{"compound": "monoclinic ZrO₂", "space_group": "P2₁/c", "system": "Nᵢ, charge 0, spin 1/2, about C1 symmetry, nucleus: O with 3 Zr at 2.05 to 2.13 Å, 3.68 Å from the atom with the most spin", "method": "DD-PBE0 on HSE06 geometries", "remark": "this charge is never the stable one", "¹⁷O Fermi contact term [MHz]": -2.57, "¹⁷O dipolar hyperfine coupling T (A∥ = a_iso + 2T) [MHz]": -1.66, "oxygen-17 quadrupole coupling constant (QCC) [MHz]": -0.93, "Voronoi spin population of the atom [electrons]": 0.009}